compound  symmetry  case  functional  remark  result
hydroxylated (1̄11) face of monoclinic-phase ZrO₂ bearing 4.5 bridging OH groups per square nanometer  -  surface Zr atom (bonded to 6 O, and to Cl of the adsorbate; 1.6 Å below the adsorbate-free surface's top heavy atom; one of 2 alike) beside reacted SiHCl3 (split into Cl2HSi (on O and Zr) and Cl (on Zr)), areal coverage of 0.75 per square nanometer  r²SCAN on r²SCAN+rVV10 geometries  other products may be lower  Zr Bader charge (ground state) 2.63 e; Bader atomic charge q(Zr) in the core-hole final state, hole charge counted 2.67 e
4H-silicon carbide  P6₃mc  Au replacing Si (AuSi), polytype 4H, Si h-site, defect charge -1, spin 2S = 2, no carrier-phonon scattering, N_def = 1×10²⁰ cm⁻³, orientational average  r²SCAN + T-matrix and Boltzmann transport  this method missed its lab check on dopants that give free carriers; the defect's scattering is probably a little low; leaves out scattering by the defect's spin or reorientation; the force constants are rough; sensitive to a small gap between the defect's levels  lattice thermal conductivity at 300 K with defect scattering from force-constant changes only 123 W/(m·K)
sinoite (disilicon dinitride oxide)  -  H-Al pair (Hᵢ–Al_Si), charge -1, spin 1/2, about C1 symmetry, nucleus: Si with 1 O at 1.62 Å and 3 N at 1.71 to 1.73 Å, 2.89 Å from the atom with the most spin  r²SCAN on HSE06 geometries  this charge is never the stable one; the isotropic part lacks core polarization  Fermi-contact hyperfine coupling a for silicon-29 -1.26 MHz; ²⁹Si anisotropic HFCC A_aniso (A∥ = A_iso + 2A_aniso) -0.54 MHz
Cr3Si-type Nb₃Rh  -  r2SCAN-optimized geometry  HSE06 + Boltzmann transport with a constant relaxation time  the same calculation in r2SCAN missed its lab check on Hall coefficients for a constant mean free path  weak-field ordinary Hall coefficient at 295 K 0.387 ×10⁻¹⁰ m³/C
GaAs (F-43m) with C replacing 3.12% of the Ga atoms (6.9×10²⁰ cm⁻³)  -  periodic charge-neutral doping, pristine r2SCAN lattice constants, SOC not included  TASK on r²SCAN geometries  not checked against measurements; one dopant per cell can't show mixed charge states  number of free carriers per dopant atom in the host bands 0.00
a-InGaZnO₄ obtained at a quenching rate of 3 K ps⁻¹  -  O atom (bonded to 2 Ga and 2 Zn at 1.93 to 2.06 Å), no defects, quench #4  HSE06 on r²SCAN geometries  such values missed their lab check; a learned potential made the glass  oxygen-17 quadrupolar coupling C_Q 3.18 MHz
RuO₄ adsorbed on amorphous SiO₂ with 4.1 F per nm²  -  associative (non-dissociative) adsorption at 0.69 nm⁻²  r²SCAN+rVV10  one small patch, and a learned potential made the glass; the surface is metastable, as it has a lower form  net atoms-in-molecules (Bader) charge on the adsorbate -0.01 e; shift in the local vacuum level above the surface upon adsorption -0.03 eV
atomic F adsorbed on Mo/Si-terminated tetragonal MoSi2(110)  -  -  r²SCAN+rVV10//rev-vdW-DF2  the same calculation in rev-vdW-DF2 missed its lab check  binding energy to the surface (negative if bound) -4.77 eV; E_f (vs. HF(g), H₂(g)) -1.10 eV